First-principles data

| Compound | Symmetry | Theory | Result |
|---|---|---|---|
| Ga4Au3Sr | P4/mmm | r2SCAN | cell volume per atom 20.6 Å^3/atom |
| Au2AgMg | Fm-3m | r2SCAN | shortest Ag–Au bond length 2.83 Å; shortest Mg–Au bond length 2.83 Å |
| TlInGeCl6 | P312 | HSE06 | computed Eg^dir 3.95 eV; computed electronic band gap Eg with SOC included 3.43 eV; computed smallest same-k valence-to-conduction gap with SOC 3.85 eV |
| Fr2LiMoI6 | Fm-3m | HSE06 | maximum absolute local magnetic moment on Mo (atomic-sphere integration) 2.43 μB |